First-principles data

r2SCAN+rVV10 predicts that CF3I-adsorbed α-cristobalite SiO2 (101) surface, 4.9 single silanol groups/nm² (molecular adsorption, coverage 0.61 nm⁻²) has a deformation energy of the surface of 0.03 eV, a deformation energy of the adsorbate of 0.00 eV, an interaction energy of the deformed adsorbate and surface of -0.43 eV, a nonlocal dispersion term of the adsorption energy of -0.24 eV, a zero-point energy change on adsorption of 0.01 eV and a highest harmonic wavenumber of the adsorbate of 1165 cm-1.
r2SCAN+rVV10 predicts that RuCp2 adsorbed on Si(100)-(2×1), with one H on each dimer atom (molecular adsorption, coverage 0.85 nm⁻²) has a deformation energy of the surface of 0.00 eV, a deformation energy of the adsorbate of 0.00 eV, an interaction energy of the deformed adsorbate and surface of -0.52 eV and a nonlocal dispersion term of the adsorption energy of -0.41 eV.
r2SCAN+rVV10 predicts that Sb(NMe2)3 adsorbed on hydroxylated α-Al2O3(0001), with 15.3 bridging OH per nm² (molecular adsorption, coverage 0.73 nm⁻²) has a deformation energy of the surface of 0.05 eV, a deformation energy of the adsorbate of 0.21 eV, an interaction energy of the deformed adsorbate and surface of -1.11 eV and a nonlocal dispersion term of the adsorption energy of -0.56 eV.
r2SCAN+rVV10 gives GeH4/m-HfO2(-111) (clean surface) (molecular adsorption, coverage 0.76 nm⁻²) a deformation energy of the surface of 0.03 eV, a deformation energy of the adsorbate of 0.01 eV, an interaction energy of the deformed adsorbate and surface of -0.52 eV, a nonlocal dispersion term of the adsorption energy of -0.22 eV, a zero-point energy change on adsorption of 0.05 eV and a highest harmonic wavenumber of the adsorbate of 2202 cm-1.